{"compound": "trigonal Au3Cu2", "space_group": "P-3m1, No. 164", "method": "BLYP", "DOS near EF (about ±0.4 eV) [states/eV per atom]": 0.305}
{"compound": "orthorhombic Rb2PdCl3I", "space_group": "Amm2, No. 38", "system": "(1 1 0) slab, 4.1 Å slab", "method": "PBEsol", "ionization energy [eV]": 5.5}